{"compound": "2L α-In2Se3 (tetrahedral sides inward, AcBbA/BcCaB → AcBbA/CaAbC sliding)", "system": "compressive normal stress of 1 GPa across the layers, letters run bottom to top, capital letters denote anions", "method": "rev-vdW-DF2", "remark": "the same calculation in r2SCAN+rVV10 missed its lab check; a layer's own planes slip at some shifts, so it may keep its form only by symmetry; sensitive to the choice of valence shells", "shear domain wall thickness in the FK model [nm]": 2.76}
{"compound": "2L BN (parallel stacking, Ab Bc → Ab Ca sliding)", "system": "compressive normal stress of 0.5 GPa across the layers, letters run bottom to top, capital letters denote anions", "method": "r2SCAN+rVV10", "remark": "this method missed its lab check", "shear domain wall thickness in the FK model [nm]": 6.38}
{"compound": "antiparallel BL SnS2 in the AbC AcB → AbC BaC sliding transition", "system": "strain: +4% biaxial, stacking order: bottom → top, anions: uppercase", "method": "rev-vdW-DF2", "remark": "the same calculation in r2SCAN+rVV10 missed its lab check; sensitive to the choice of valence shells", "shear domain wall thickness in the FK model [nm]": 2.73}
{"compound": "parallel-oriented WSe2 bilayer during a lateral shift of its top layer from AbA BcB to AbA CaC stacking", "system": "strain: +1% biaxial, stacking order: bottom → top, anions: uppercase", "method": "DFT (LDA)", "remark": "the same calculation in r2SCAN+rVV10 missed its lab check", "shear domain wall thickness in the FK model [nm]": 3.69}
{"compound": "antiparallel BL HfS2 in the AbC AcB → AbC BaC sliding transition", "system": "strain: -4% biaxial, stacking order: bottom → top, anions: uppercase", "method": "r2SCAN+rVV10", "remark": "this method missed its lab check", "shear domain wall thickness in the FK model [nm]": 5.10}
{"compound": "parallel InSe bilayer along the AbbA BccB → AbbA CaaC sliding path", "system": "strain: -2% biaxial, stacking order: bottom → top, anions: uppercase", "method": "rev-vdW-DF2", "remark": "the same calculation in r2SCAN+rVV10 missed its lab check; sensitive to the choice of valence shells", "shear domain wall thickness in the FK model [nm]": 3.60}
{"compound": "sliding parallel H-MoTe2 bilayer (initial stacking AbA BcB, final stacking AbA CaC)", "system": "strain: +2% biaxial, stacking order: bottom → top, anions: uppercase", "method": "rev-vdW-DF2", "remark": "the same calculation in r2SCAN+rVV10 missed its lab check; sensitive to the choice of valence shells", "shear domain wall thickness in the FK model [nm]": 2.95}